crystal & symmetry & system & functional & remark & result \\
\hline
Ti₂CrMn₂Fe & #12 & on the lattice of Zr2CrMn2Fe & MACE-MPA-0 (machine-learned potential) & without LO-TO splitting & highest optical phonon frequency at Γ 334 cm-1 \\
Rh₂ZnB₂ & #139 & - & MACE-MPA-0 (machine-learned potential) & doubtful: it relaxed to a cell whose proportions differ from the given one's by over 8% & heat of formation -0.30 eV atom⁻¹ \\
ZrPd₂Cu & #139 & - & r2SCAN meta-GGA & - & resistivity–mean free path product in the basal plane 14.10 10⁻¹⁶ Ω m²; ρ0 × λ (∥ c) 13.44 10⁻¹⁶ Ω m² \\
Ga₂Al₅P₄As₃ & #160 & - & r2SCAN meta-GGA & without LO-TO splitting & highest optical phonon frequency at Γ 465 cm-1 \\